* tetragonal Mn₂NbTi₃ (space group P4/mmm): r²SCAN mean Bader charge (Ti) 1.05 e, mean Bader charge (Nb) -0.60 e, mean Bader charge (Mn) -1.28 e
* triclinic C₃₂H₂₆CoF₆N₄O₆ (space group P-1): r2SCAN+rVV10 mean Bader charge (N) -1.34 e, mean Bader charge (H) 0.18 e, mean Bader charge (Co) 1.42 e, mean Bader charge (C) 0.34 e, mean Bader charge (O) -1.27 e, mean Bader charge (F) -0.68 e
* La2RhSn8 (space group P4/mmm): r²SCAN mean Bader charge (La) 1.35 e, mean Bader charge (Rh) -0.83 e, mean Bader charge (Sn) -0.23 e
* orthorhombic Ni₂CoSc₆ (space group Immm): r²SCAN mean Bader charge (Sc) 1.18 e, mean Bader charge (Co) -2.69 e, mean Bader charge (Ni) -1.94 e